Computed values

Formula & Space group & Case & Theory & Density of states within about 0.2 eV of the Fermi level [states/eV per atom] \\
\hline
HfTi₂V₂N₅ & Immm & (001) surface, 7.5 Å slab & PBE & 0.647 \\